First-principles data

ordered Cs0.5K0.5Te in P-62m was studied in r²SCAN+rVV10, where its bulk modulus B equals 14 GPa.